DFT results

Calculations on BaCoCu2 (space group R-3m) with r2SCAN+SOC yield a theoretical band gap of 0.00 eV.